According to DFT-LDA, ordered Sn$_{0.375}$Si$_{0.625}$ (Cm) (-2.4% [100] uniaxial strain) has an elastic strain energy of 5.609 meV atom⁻¹ and a uniaxial stress (tension positive) of -3.033 GPa.
According to PET-MAD-S 1.6+D3(BJ) (machine-learned potential), W2MoS5Se (Cm) (+2% uniaxial strain along [010]) has an elastic strain energy of 4.974 meV atom⁻¹ and a uniaxial stress (tension positive) of 4.277 GPa.
According to DFT (PBE), SnGe$_3$Si$_8$ (P3m1) (+2% [0001] uniaxial strain) has an elastic strain energy of 4.150 meV atom⁻¹ and a uniaxial stress (tension positive) of 2.963 GPa.
According to r²SCAN+rVV10, tin molybdenum sulfide (SnMoS$_4$) (P$\bar{6}$m2) ((0001) in-plane biaxial strain of +2.4%, no out-of-plane cell relaxation) has an elastic strain energy of 17.16 meV atom⁻¹ and a mean in-plane normal stress in the tension-positive convention of 5.469 GPa.
According to MACE-MPA-0+D3(BJ) (machine-learned potential), GeSi5N8 (Pm) (+2.25% biaxial strain in the (001) plane) has an elastic strain energy of 14.28 meV atom⁻¹ and a mean in-plane normal stress in the tension-positive convention of 9.191 GPa.
At the DFT (PBEsol) level, KInClBr (P4mm) ((100) in-plane biaxial strain of +2%, no out-of-plane cell relaxation) shows an elastic strain energy of 2.862 meV atom⁻¹ and a mean in-plane normal stress in the tension-positive convention of 1.040 GPa.
According to DFT (PBEsol), magnesium germanium nitride (P2$_1$/c) (biaxially strained by -1% in the (010) plane) has an elastic strain energy of 1.654 meV atom⁻¹ and a mean in-plane normal stress in the tension-positive convention of -1.824 GPa.
According to GFN1-xTB (tight binding), Ga$_3$P$_2$As (P3m1) (strained +1.5% in shear between [11$\bar{2}$0] and [0001]) has an elastic strain energy of 0.507 meV atom⁻¹ and a shearing stress of 0.473 GPa.
At the DFT (PBEsol) level, ordered In$_{0.6}$Ga$_{0.4}$Sb (R3m) (biaxially strained by -0.75% in the (0001) plane) shows an elastic strain energy of 1.115 meV atom⁻¹ and a mean in-plane normal stress in the tension-positive convention of -0.723 GPa.
At the GFN1-xTB (tight binding) level, Ti$_4$AlN$_3$ MAX phase (biaxially strained by +3% in the (0001) plane) shows an elastic strain energy of 19.63 meV atom⁻¹ and a mean in-plane normal stress in the tension-positive convention of 9.538 GPa.
At the PET-MAD-S 1.6+D3(BJ) (machine-learned potential) level, AlTaO4 (C2/m) (+0.75% biaxial strain in the (001) plane) shows an elastic strain energy of 1.649 meV atom⁻¹ and a mean in-plane normal stress in the tension-positive convention of 2.972 GPa.
At the PET-OMAD-S+D3(BJ) (machine-learned potential) level, Pb2ZrTiO6 (P4mm) (-0.75% uniaxial strain along [100]) shows an elastic strain energy of 0.423 meV atom⁻¹ and a uniaxial stress (tension positive) of -1.335 GPa.
According to PBE+D3(BJ), ordered MoS$_{1.5}$Se$_{0.5}$ (P3m1) (+1.2% [11$\bar{2}$0] uniaxial strain) has an elastic strain energy of 1.495 meV atom⁻¹ and a uniaxial stress (tension positive) of 2.362 GPa.
At the PET-MAD-S 1.6 (machine-learned potential) level, klockmannite CuSe (P63/mmc) (+3% biaxial strain in the (0001) plane, other dimensions held) shows an elastic strain energy of 20.77 meV atom⁻¹ and a mean in-plane normal stress in the tension-positive convention of 5.142 GPa.
According to DFT (PBEsol), rubidium nickel sulfide (Rb$_2$Ni$_3$S$_4$) (Fmmm) (-2.25% [010] uniaxial strain) has an elastic strain energy of 2.196 meV atom⁻¹ and a uniaxial stress (tension positive) of -1.430 GPa.
At the PET-OMat-S (machine-learned potential) level, CuNi$_3$Sn$_2$Bi intermetallic (Cm) (-1% [001] uniaxial strain) shows an elastic strain energy of 0.334 meV atom⁻¹ and a uniaxial stress (tension positive) of -0.657 GPa.